{"formula": "Na2Sb2Th", "sg": "P-3m1, No. 164", "xc": "LDA", "remark": "without LO-TO splitting", "maximum zone-center phonon frequency (no LO-TO splitting) [cm^-1]": 182}
{"formula": "NaCaBi", "sg": "F-43m", "xc": "PBEsol", "remark": "without LO-TO splitting", "maximum zone-center phonon frequency (no LO-TO splitting) [cm^-1]": 170}